Computed values

r²SCAN run on LaYAl2O6 [Imm2], +1.6% uniaxial strain along [100] finished: distance from aluminum to the furthest atom in its first coordination sphere = 1.916 Å, mean lateral strain ε_lat = -0.328 %
r²SCAN run on CoNi3Al4 [Pmmm, orthorhombic] finished: distance from aluminum to the furthest atom in its first coordination sphere = 2.490 Å